formula & symmetry & case & method & remark & result & expt. \\
\hline
Sb2STe2 & #166 & - & GAM & doubtful: the gap is so narrow that the bands may be inverted & orientationally averaged effective hole mass (harmonic average) 0.118 m₀ & - \\
Ba2TaO4 & #139 & +1.6% uniaxial strain along [001], other dimensions held & HSE & - & calculated E_g 0.00 eV & - \\
TiNbRh6In4 & #47 & - & HSE & doubtful: it includes the strain energy of another functional's geometry & energy relative to the I4/mmm ordering 3.624 meV/atom & - \\
BaPbSn2O6 & #38 & -0.5% biaxial strain in the (001) plane & r²SCAN & doubtful & orientationally averaged effective hole mass (harmonic average) 1.267 m₀ & - \\
4H-ZnS & - & +1% biaxial strain in the (11-20) plane & Stillinger-Weber (force field) & - & strain energy 1.180 meV/atom; mean in-plane stress σ_∥ (positive = tensile) 0.945 GPa & - \\
YO3 & #63 & - & SG4 & - & electronic density of states near the Fermi level (within about 0.2 eV) 0.159 states/eV per atom & - \\
BeCd2SSe2 & #8 & - & r²SCAN & - & bulk modulus B 62 GPa & - \\
GdC2 & #15 & - & AM05+U & - & electronic density of states near the Fermi level (within about 0.2 eV) 0.258 states/eV per atom; spin polarisation near the Fermi level -1.08 %; largest on-site spin moment 6.880 μB & - \\
CrPt7 & #139 & -3% uniaxial strain along [001] & N12 & - & electronic density of states near the Fermi level (within about 0.2 eV) 1.393 states/eV per atom; spin polarisation near the Fermi level 35.26 %; largest on-site spin moment 2.404 μB & - \\
B-type Y2O3 & - & +3% biaxial strain in the (010) plane & GW (G0W0@HSE06) & - & calculated minimum direct energy gap 6.131 eV & unstrained Y2O3 (cubic, Ia-3): band gap = 5.6 eV \\
BaCa2Sn & #63 & - & r²SCAN-L & - & calculated E_g 0.00 eV & - \\
MnAl6Pb2 & #189 & - & MACE-MPA-0 (machine-learned potential) & doubtful: it relaxed to a cell whose proportions differ from the given one's by over 8% & elastic tensor component C44 16.83 GPa; ν_H 0.406; longitudinal sound velocity v_l (polycrystalline) 3.449 km s⁻¹; isotropic aggregate V_S 1.373 km s⁻¹; θ_D from the mean sound velocity 171.8 K & - \\
In4NP2As & C2 & - & r²SCAN & - & density 5.431 g/cm^3; average nearest-neighbour interatomic distance 2.388 Å; cell parameter a 8.118 Å; b 22.62 Å; c lattice constant 5.739 Å; lattice parameter β (conventional cell) 134.9 ° & - \\
ZrNiSi3 & #65 & - & PET-OMat-S (machine-learned potential) & - & ΔE_f -0.62 eV/atom & - \\
Cs3RbSe2 & P-4m2 & - & r²SCAN+rVV10 & - & ΔE_f -1.29 eV/atom & - \\
Co3CuAl4 & #10 & +2.4% uniaxial strain along [001] & r²SCAN & - & cell parameter a 4.071 Å; b 2.773 Å; c lattice constant 8.617 Å; density 6.016 g/cm^3; average nearest-neighbour interatomic distance 2.445 Å; shortest Co nearest-neighbour distance 2.417 Å & - \\
Ru5Ni3 & #229 & - & r²SCAN & - & electronic density of states near the Fermi level (within about 0.2 eV) 1.071 states/eV per atom; spin polarisation near the Fermi level 15.18 %; largest on-site spin moment 1.251 μB & - \\
CrPt6In & #123 & - & optB88-vdW & - & net magnetic moment μ 0.30 Bohr magnetons per atom & - \\
C6H9AlF3NO & #14 & - & SevenNet-l3i5+D3(BJ) (machine-learned potential) & without LO-TO splitting & highest optical phonon frequency at Γ 3636 cm-1 & - \\
In4HgS3 & #13 & - & r²SCAN & - & ΔE_f -0.43 eV/atom & - \\
NaLiSnTeO6 & #146 & - & r²SCAN & doubtful & orientationally averaged effective hole mass (harmonic average) 5.867 m₀ & - \\
BaBiPO6 & #149 & - & r²SCAN & - & calculated minimum direct energy gap 1.977 eV & - \\
1T-HfTe2 & #164 & -2.4% biaxial strain in the (0001) plane & r²SCAN+D3(BJ) & - & mean atomic volume 29.6 Å3/atom & - \\
Ba2TaMoO6 & #225 & at 10 GPa & GGA-PBEsol & - & electronic density of states near the Fermi level (within about 0.2 eV) 0.377 states/eV per atom & - \\
NiRhPdGa & #216 & - & GGA-PBEsol & - & electronic density of states near the Fermi level (within about 0.2 eV) 1.146 states/eV per atom; Fermi velocity averaged over the Fermi surface 1.722 10⁵ m/s; spin polarisation near the Fermi level -61.25 %; polycrystalline shear modulus in the Voigt-Reuss-Hill approximation 56.38 GPa; aggregate Young's modulus Y (VRH) 155.3 GPa; elastic tensor component C11 233.6 GPa & - \\
Mg3Ni2In2 & #166 & - & BEEF-vdW & - & mean atomic volume 18.4 Å3/atom & - \\
RbUO3 & #221 & - & LDA+U & - & net magnetic moment μ 0.20 Bohr magnetons per atom & - \\
BaCaCdSb2 & #36 & +1% uniaxial strain along [100] & HSE & - & calculated minimum direct energy gap 0.995 eV; strain energy 0.673 meV/atom; longitudinal stress in uniaxial tension (+) or compression (−) 0.658 GPa & - \\
SrGaSiH & P3m1 & +2.4% biaxial strain in the (10-10) plane, other dimensions held & PET-MAD-S 1.6+D3(BJ) (machine-learned potential) & without LO-TO splitting & highest optical phonon frequency at Γ 1082 cm-1 & - \\
PbTi2SnO6 & Fm-3m & at 8 GPa & r²SCAN & - & cell parameter a 7.760 Å; density 7.357 g/cm^3; average nearest-neighbour interatomic distance 2.101 Å & - \\
FeCo2Ni9 & #123 & at 4 GPa & HSE & doubtful: the cells may be in different spin or electronic states, so their differences needn't come from the stated change & net magnetic moment μ 1.17 Bohr magnetons per atom & - \\
Zn6S5Se & P31m & - & PET-OMat-S (machine-learned potential) & - & mean atomic volume 20.8 Å3/atom & - \\